Compound & Space group & Case & Method & Remark & Result \\
\hline
monoclinic HfO2 & P21/c & Sc on Hf's site, net spin 2 μB at charge +1 and 1 μB at charge 0 & hybrid DFT (HSE06) & the same atoms are lower as another defect; the host also self-traps holes; from an extrapolated curve; such barriers missed their lab check, and real ones can be far lower & Eb,p (classical, CC diagram, q = 0 before capture) 0.16 eV; activation barrier for capture of a hole at charge 0, Marcus model 0.15 eV \\
H atom adsorbed on Rh(111) at a CO precoverage of 5.7 nm⁻² & - & surface cell area 1.57 nm² & RPBE//rev-vdW-DF2 & the same calculation in rev-vdW-DF2 missed its lab check on clean surfaces & formation energy relative to H2(g) -0.44 eV \\